Simulation summary

Formula & Case & Theory & Remark & Result \\
\hline
In-Ga-Zn oxide (amorphous, 3:2:1 metal atomic ratio) & Ga atom (bonded to 4 O; 3.58 Å from the defect) at an O vacancy holding one H (charge -1; as H on metal; the missing O was bonded to 2 In and 2 Ga; nearest metals In at 2.0 Å, In at 2.3 Å, Ga at 2.3 Å, Ga at 2.3 Å and In at 2.9 Å) & r2SCAN & not checked against measurements; a learned potential made the glass; it may ionize in a larger cell; metals trap two of the electrons, and in HSE06 such forms are almost never as stable as charge +1; without the cell's charged background, about 0.2 eV higher per unit of positive charge; with the core hole its sign may differ & Ga 1s BE shift (initial state only) vs. mean Ga BE of the defect-free film 0.07 eV; defect-induced initial-state shift in the Ga 1s binding energy of the same atom 0.01 eV \\
amorphous form of InGaZnO4 & Ga atom (bonded to 4 O; 3.30 Å from the defect) at an O vacancy (charge 0; the missing O was bonded to 3 In and 1 Ga; nearest metals In at 1.8 Å, In at 2.0 Å, In at 2.2 Å, Ga at 2.4 Å and Ga at 3.3 Å) & r2SCAN & not checked against measurements; a learned potential made the glass; with the core hole its sign may differ & Ga 1s BE shift (initial state only) vs. mean Ga BE of the defect-free film -0.16 eV; defect-induced initial-state shift in the Ga 1s binding energy of the same atom 0.06 eV \\
In-Ga-Zn oxide (amorphous, 1:3:2 metal atomic ratio) & Ga atom (bonded to 5 O; 3.74 Å from the defect) at an O vacancy (charge +2; the missing O was bonded to 2 In, 1 Ga and 1 Zn; nearest metals In at 2.1 Å, Ga at 2.2 Å, Zn at 2.5 Å, Zn at 3.6 Å and In at 3.6 Å) & r2SCAN & not checked against measurements; a learned potential made the glass; without the cell's charged background, about 0.2 eV higher per unit of positive charge; with the core hole its sign may differ & Ga 1s BE shift (initial state only) vs. mean Ga BE of the defect-free film 0.52 eV; defect-induced initial-state shift in the Ga 1s binding energy of the same atom 0.18 eV \\
amorphous GaZnO_x (Ga/Zn = 5/1) & Ga atom (bonded to 5 O; 3.35 Å from the defect) at an O vacancy (charge 0; the missing O was bonded to 3 Ga; nearest metals Ga at 1.4 Å, Ga at 1.5 Å, Ga at 2.1 Å, Ga at 3.2 Å and Ga at 3.3 Å) & r2SCAN & not checked against measurements; a learned potential made the glass; with the core hole its sign may differ & Ga 1s BE shift (initial state only) vs. mean Ga BE of the defect-free film -0.15 eV; defect-induced initial-state shift in the Ga 1s binding energy of the same atom -0.03 eV \\
amorphous form of Ga2O3 & Ga atom (bonded to 5 O; 3.48 Å from the defect) at an O vacancy holding one H (charge -1; as H on metal; the missing O was bonded to 3 Ga; nearest metals Ga at 1.1 Å, Ga at 1.6 Å, Ga at 2.5 Å, Ga at 3.1 Å and Ga at 3.4 Å) & r2SCAN & not checked against measurements; a learned potential made the glass; metals trap two of the electrons, and in HSE06 such forms are almost never as stable as charge +1; without the cell's charged background, about 0.2 eV higher per unit of positive charge; with the core hole its sign may differ & Ga 1s BE shift (initial state only) vs. mean Ga BE of the defect-free film -0.17 eV; defect-induced initial-state shift in the Ga 1s binding energy of the same atom 0.07 eV \\
In-Ga-Zn oxide (amorphous, 2:1:1 metal atomic ratio) & Ga atom (neighbours O at 1.85, 1.89, 1.92, 1.95 and 2.28 Å; nearest metal Zn at 3.05 Å), defect-free, quenched sample 4 & r2SCAN & not checked against measurements; a learned potential made the glass & Ga 1s BE shift (initial state only) vs. mean Ga BE of the defect-free film 0.23 eV \\
amorphous Ga-Zn oxide (Ga:Zn = 2:1) & Ga atom (bonded to 4 O; 3.31 Å from the defect) at interstitial H (charge -1; as H on metal; nearest metals Ga at 1.6 Å, Ga at 2.1 Å, Ga at 2.9 Å, Zn at 3.1 Å and Zn at 3.2 Å) & r2SCAN & not checked against measurements; a learned potential made the glass; usually not the lowest form at this charge; includes a lasting rearrangement of the glass; without the cell's charged background, about 0.2 eV higher per unit of positive charge; with the core hole its sign may differ & Ga 1s BE shift (initial state only) vs. mean Ga BE of the defect-free film -0.65 eV; defect-induced initial-state shift in the Ga 1s binding energy of the same atom -0.20 eV \\
amorphous InGaO_x (In/Ga = 1/1) & Ga atom (bonded to 4 O; 3.12 Å from the defect) at interstitial H (charge +1; as a hydroxyl; nearest metals Ga at 2.4 Å, In at 2.7 Å, In at 2.8 Å, Ga at 3.1 Å and Ga at 3.3 Å) & r2SCAN & not checked against measurements; a learned potential made the glass; without the cell's charged background, about 0.2 eV higher per unit of positive charge; with the core hole its sign may differ & Ga 1s BE shift (initial state only) vs. mean Ga BE of the defect-free film 0.02 eV; defect-induced initial-state shift in the Ga 1s binding energy of the same atom 0.09 eV \\
amorphous In-Ga-Zn oxide (In:Ga:Zn = 3:1:2) & Ga atom (bonded to 5 O; to 4 O without the defect; 3.56 Å from the defect) at interstitial H (charge -1; as H on metal; nearest metals Zn at 1.8 Å, In at 1.9 Å, Zn at 2.5 Å, In at 2.7 Å and Ga at 3.3 Å) & r2SCAN & not checked against measurements; a learned potential made the glass; usually not the lowest form at this charge; includes a lasting rearrangement of the glass; without the cell's charged background, about 0.2 eV higher per unit of positive charge; with the core hole its sign may differ & Ga 1s BE shift (initial state only) vs. mean Ga BE of the defect-free film 0.03 eV; defect-induced initial-state shift in the Ga 1s binding energy of the same atom -0.36 eV \\
amorphous InGaO_x (In/Ga = 3/1) & Ga atom (bonded to 4 O; 3.82 Å from the defect) at an O vacancy (charge 0; the missing O was bonded to 3 In and 1 Ga; nearest metals In at 1.9 Å, In at 2.2 Å, In at 2.5 Å, Ga at 3.1 Å and Ga at 3.5 Å) & r2SCAN & not checked against measurements; a learned potential made the glass; it may ionize in a larger cell; includes a lasting rearrangement of the glass; with the core hole its sign may differ & Ga 1s BE shift (initial state only) vs. mean Ga BE of the defect-free film -0.56 eV; defect-induced initial-state shift in the Ga 1s binding energy of the same atom -0.35 eV \\
In-Ga-Zn oxide (amorphous, 1:1:2 metal atomic ratio) & Ga atom (bonded to 4 O; 3.03 Å from the defect) at an O vacancy (charge +2; the missing O was bonded to 2 In and 2 Zn; nearest metals Zn at 1.7 Å, In at 2.6 Å, Ga at 3.0 Å, Zn at 3.1 Å and Zn at 3.2 Å) & r2SCAN & not checked against measurements; a learned potential made the glass; includes a lasting rearrangement of the glass; without the cell's charged background, about 0.2 eV higher per unit of positive charge; with the core hole its sign may differ & Ga 1s BE shift (initial state only) vs. mean Ga BE of the defect-free film -0.05 eV; defect-induced initial-state shift in the Ga 1s binding energy of the same atom 0.22 eV \\
In-Ga-Zn oxide (amorphous, 2:3:1 metal atomic ratio) & Ga atom (bonded to 4 O; 3.37 Å from the defect) at an O vacancy holding two H (charge +2; as one H on metal and a hydroxyl; the missing O was bonded to 2 In, 1 Ga and 1 Zn; nearest metals Ga at 1.8 Å, In at 2.2 Å, Zn at 2.5 Å, In at 2.5 Å and In at 3.6 Å) & r2SCAN & not checked against measurements; a learned potential made the glass; without the cell's charged background, about 0.2 eV higher per unit of positive charge; with the core hole its sign may differ & Ga 1s BE shift (initial state only) vs. mean Ga BE of the defect-free film -0.04 eV; defect-induced initial-state shift in the Ga 1s binding energy of the same atom 0.08 eV \\